Compound & Symmetry & Case & Method & Remark & Voronoi spin population of the atom [electrons] \\
\hline
HfO2 & Pca21 & La on Hf's site next to Ta on Hf's site, charge +1, spin 1/2, about C1 symmetry, nucleus: Hf with 7 O at 2.00 to 2.32 Å, 2.08 Å from the atom with the most spin & DD-PBE0 on HSE06 geometries & a lower, rearranged state exists; the electron may be partly the host's own & -0.011 \\